DFT results

aluminium niobate (I41md, tetragonal) by DFT-HSE06 → theoretical E_g 3.76 eV
MgPb3SnTe5 (R3m) by DFT (LDA) → harmonic mean of the directional hole effective masses 0.095 m0
Sc6Co3In2Ga (Cmmm, orthorhombic) by DFT-HSE06 → theoretical E_g 0.00 eV
LaPt5P (P4/mmm) by BEEF-vdW → average volume per atom 17.9 Å3/atom
AgIn4AlSe8 (P-42m, tetragonal) by MGGAC → harmonic mean of the directional hole effective masses 1.135 m0
Sr2Ir2GaGe (P4mm, tetragonal) by MS2 → density of states within about 0.2 eV of the Fermi energy 0.511 states/eV per atom
ordered In0.25Ga0.25Al0.5P (Amm2, orthorhombic) by DFT-r2SCAN → largest Al–ligand distance in the first coordination shell 2.413 Å
MoRh2 (Cmcm, orthorhombic) by DFT-PBEsol → density of states within about 0.2 eV of the Fermi energy 0.884 states/eV per atom, modulus of rigidity (Hill average) 154.4 GPa, VRH-averaged elastic modulus E 395.6 GPa, intraband plasma frequency ω_p (isotropic average) 4.792 eV, bulk resistivity × MFP, directional mean 8.928 10⁻¹⁶ Ω m², ν_VRH 0.281
Sc2TiAlO (P4/mmm, tetragonal) by DFT-r2SCAN → formation energy from the elements -1.47 eV atom⁻¹
Ti2Cu3Ga (P4/mmm, tetragonal) by DFT-r2SCAN → net magnetization 0.25 μ_B/atom
Cs3ClBr2 (P-3m1, trigonal) by PBEsol+SOC → formation energy from the elements -1.94 eV atom⁻¹
CoMn8 (I4/mmm), on the lattice of CoNi8 by DFT-r2SCAN (remark: doubtful) → density of states within about 0.2 eV of the Fermi energy 0.629 states/eV per atom, electron spin polarization in an energy window around E_F 64.93 %, maximum spin magnetic moment on a single atom 2.768 μB